La2SnSe (space group #141); r2SCAN+rVV10; calculated electronic band gap 0.00 eV
Fe3Ni3Pt2 (space group Pmmm); r2SCAN+DMFT at 600 K with a fixed double counting; magnetic-ion PDOS normalized to the total DOS at the poorer DMFT gap edge (0 when the gap is absent or determined by a wide band) 0.00 %
GaSe2 (space group #14); r2SCAN+rVV10; modulus of rigidity (G) 11 GPa; modulus of elasticity 27 GPa
MnCo5Al4 (space group #123); r2SCAN; formation energy from the elements -0.45 eV/atom